Calculated properties

Compound; Space group; Functional; Magnetic moment [μ_B/atom]
Cs2Hg; P-3m1; r²SCAN+rVV10; 0.00